DFT results

Q: What does r2SCAN meta-GGA give for NaVS2 (I-42d, tetragonal)?
A: The net magnetization is 0.5 μB per atom.